* NiAg₆F₁₂ (R3̄): r²SCAN+U magnetic moment 0.1 μB per atom
* PdCa₂H₆ (I4/mmm): DFT-r2SCAN interband ε2 (0.5 eV) 3.6, interband ε2 (0.75 eV) 3.4, interband ε2 (1 eV) 4.6, interband ε2 (1.25 eV) 4.4, interband ε2 (1.5 eV) 1.9, interband ε2 (2 eV) 0.57
* SrLa2Sn2 (P4/mbm): DFT-r2SCAN states at the Fermi level 0.44 per eV per atom
* Zn₆Ca₅ (Cmmm): DFT-r2SCAN volume 25 Å³ per atom
* BaPaUO6 (P-31c): DFT-HSE06 calculated least direct gap 3.58 eV
* SrGa₃B₄O₁₂ (R32): DFT-HSE06 calculated band gap 0.2 eV
* 12R-PbI₂ (R3̄m): r²SCAN+rVV10 elastic constant (C11) 26.5 GPa, elastic constant (C12) 10.2 GPa, elastic constant (C13) 9.3 GPa, elastic constant (C33) 19.4 GPa, elastic constant (C44) 6.3 GPa, elastic constant (C14) -1.8 GPa
* CuGeP₂ (I4̄2d): DFT-r2SCAN formation energy -0.1 eV per atom
* SnTl₂Ce (P4/mmm): DFT-r2SCAN permittivity at 633 nm (ε1) -14, permittivity at 633 nm (ε2) 21
* Al₃PdCa₃ (C2/m): DFT-r2SCAN elastic constant (C46) 5.3 GPa
* Pa₆CoBr₁₅ (Im3̄m): r²SCAN+U+rVV10 volume 33 Å³ per atom
* Zr₅Sb₃Se (P6₃/mcm): DFT-r2SCAN formation energy -1.0 eV per atom
* BaCeAgSe3 (Cmcm): DFT-HSE06 calculated band gap 2.2 eV
* Y₈SiTe₃Se₃ (R3̄m): r²SCAN+rVV10 states at Fermi level with spin-orbit coupling 0.46 per eV per atom
* Al₉Nb₂Y₃ (Immm): DFT-r2SCAN volume 20 Å³ per atom
* Ta₂ZrN (P4/nmm): DFT-r2SCAN states at the Fermi level per eV per atom of its element (Zr 4d) 0.56, states at the Fermi level per eV per atom of its element (Ta 5d) 0.75, states at the Fermi level per eV per atom of its element (N 2p) 0.076
* C₉H₁₀ClNO₂ (P1̄): DFT-HSE06 calculated band gap 3.0 eV
* AlFe₈Ta₂Ti (P3m1): DFT-r2SCAN elastic constant (C11) 309 GPa, elastic constant (C12) 99.4 GPa, elastic constant (C13) 84.9 GPa, elastic constant (C33) 313 GPa, elastic constant (C44) 75.8 GPa, elastic constant (C14) -0.1 GPa
* In₂PtHf₆ (P6̄2m): DFT-r2SCAN plasma frequency 3.80 eV, rms Fermi velocity 4.07 ×10⁵ m/s, resistivity times mean free path 14.5 ×10⁻¹⁶ Ω m², lowest plasma frequency 1.72 eV, highest plasma frequency 6.12 eV, resistivity times mean free path along best axis 5.85 ×10⁻¹⁶ Ω m²
* ordered Zr₀.₅Ti₀.₅As₀.₅P₀.₅ (P6̄m2): DFT-r2SCAN unscreened plasma energy of free electrons 2.56 eV, least unscreened plasma energy over polarisations 1.92 eV, lowest plasmon 19.13 eV, sunlight absorbed by an opaque piece 47 %, daylight through a 10 nm film 26 %, width of hyperbolic range 0.00 eV
* Bi₃Pd₄Ba₂Sb (P4̄m2): DFT-HSE06 calculated band gap with spin-orbit coupling 0.00 eV
* Sn₂IrRhCa (P4/nmm): DFT-r2SCAN reflectance (450 nm) 48 %, reflectance (550 nm) 55 %, reflectance (633 nm) 63 %, reflectance (650 nm) 64 %
* zircon-type ScPO₄ (I4₁/amd): r²SCAN shifted to the HSE06 gap refractive index at 589 nm (across c) 1.79, refractive index at 589 nm (along c) 1.89
* Ga₉ZnY₂ (P4/mmm): DFT-r2SCAN width of hyperbolic range 0.00 eV, mean interband ε2 from 800 to 2500 nm 86
* In₄NiSc₅ (P4/mmm): DFT-r2SCAN states at the Fermi level per eV per atom of its element (Sc 3d) 0.70, states at the Fermi level per eV per atom of its element (Ni 3d) 0.38, states at the Fermi level per eV per atom of its element (In 5s) 0.023, states at the Fermi level per eV per atom of its element (In 5p) 0.22
* Mn₂NiO₄ (P1): r²SCAN+U other spins edge below the valence band top 0.98 eV, other spins edge above the conduction band bottom 1.17 eV
* Pd₃NiZr₂HfAs₄ (Pm): DFT-r2SCAN (remark: metallic, and in good metals electrons carry most of the heat) bulk over shear modulus 2.34, longitudinal sound speed 4.91 km/s, transverse sound speed 2.56 km/s, mean sound speed 2.87 km/s, Debye temperature 328 K, minimum lattice thermal conductivity 0.82 W/(m K)
* Sn₃RhRu₂Mg₃ (P6̄2m): DFT-r2SCAN resistivity times mean free path along worst axis 22.5 ×10⁻¹⁶ Ω m²
* SrAg3Au (Cmcm): DFT-r2SCAN plasma frequency 4.88 eV, rms Fermi velocity 7.25 ×10⁵ m/s, resistivity times mean free path 16.5 ×10⁻¹⁶ Ω m², lowest plasma frequency 4.68 eV, highest plasma frequency 5.24 eV, resistivity times mean free path along best axis 13.6 ×10⁻¹⁶ Ω m²
* Co₂TaMg (Fm3̄m): DFT-r2SCAN electrons per atom (filled shells, Ta 5d) 4.3, band centre from the Fermi level (filled shells, Ta 5d) -2.81 eV, electrons per atom (filled shells, Co 3d) 7.9, band centre from the Fermi level (filled shells, Co 3d) -2.46 eV
* Bi(CO3)F (P-62m): r²SCAN shifted to the HSE06 gap+SOC refractive index at long wavelengths 2.05, electronic permittivity 4.18, refractive index at 589 nm 2.11, birefringence at long wavelengths 0.212, birefringence at 589 nm 0.249, Abbe number 23
* Pd₃Zr₂ (Cmcm): DFT-r2SCAN (remark: metallic, and in good metals electrons carry most of the heat) bulk over shear modulus 3.53, longitudinal sound speed 4.72 km/s, transverse sound speed 2.14 km/s, mean sound speed 2.41 km/s, Debye temperature 275 K, minimum lattice thermal conductivity 0.73 W/(m K)